We ran r²SCAN on Cl at the [11̄0] Σ11 (332) symmetric tilt grain boundary in bcc Mo (most stable interstitial site, one solute atom per 0.93 nm²) (remark: this method missed its lab check) and found that its energy change on moving the solute from a substitutional site in bulk Mo to the segregation site is -1.83 eV.